First-principles data

CaCrF6 (space group R-3) by HSE06 -> calculated gap between the highest occupied and lowest unoccupied levels 3.221 eV, largest single-site spin moment (m_max) 1.742 μB
ZrPt2S2Se4 (space group Cm), 2D slab, 1 monolayer by sX-LDA (remark: doubtful) -> E_vac − E_VBM 6.11 eV
HfAgZn(10-10) slab (space group P-62m), d_slab = 20.1 Å by GGA-PBEsol -> average distance from each atom to its closest neighbor 2.748 Å, slab thickness between the outermost nuclei 18.69 Å, shortest interatomic contact 2.639 Å
rock-salt cadmium oxide(001) slab, d_slab = 7.1 Å by r²SCAN -> surface formation energy 0.77 J m⁻²; vs observed: CdO (Fm-3m): mean surface energy = 0.5 J/m² (rough surface enthalpy from heat of dissolution of powder, heat of solution calorimetry)
Ti3GaC (space group Cmmm) by GGA-PBEsol -> electronic density of states near the Fermi level (within about 0.4 eV) 0.680 states/eV per atom
Rb2KCoH6(110) slab (space group Fm-3m), d_slab = 11.7 Å by r²SCAN+rVV10 -> calculated band gap Eg 1.60 eV
CuGeP2 (space group I-42d), (110) surface, 3.7 Å film by GGA-PBEsol -> calculated band gap Eg 0.00 eV
Ti3SiC (space group Cmcm), Mn substituting for Ti (14-fold site), 1 in 18 by N12 (remark: doubtful: it includes the strain energy of another functional's geometry) -> ΔE_sub 1.14 eV
ordered Mg0.5Zn0.5La(110) slab (space group Fm-3m), d_slab = 13.4 Å by GGA-PBEsol -> electronic density of states near the Fermi level (within about 0.2 eV) 1.025 states/eV per atom
Li4CuNCl2(100) slab (space group Immm), d_slab = 7.2 Å by HSEsol -> calculated lowest direct band-gap energy E_dir 1.698 eV
Mg2Mo3O8 (space group P63mc), Ga substituting for Mo, 1 in 6 by HSE06 (remark: doubtful: a label or description may not fit the structure that was computed) -> ΔE_sub 1.35 eV
TiTaCo2Al2Ni2 (space group Cm) by MACE-MPA-0 (machine-learned potential) (remark: doubtful: the cell and its end members may not have kept one structure) -> enthalpy of mixing ΔH_mix from the Pmm2 end members TiTaCo2Al4 and TiTaCo2Ni4 -7.293 meV atom⁻¹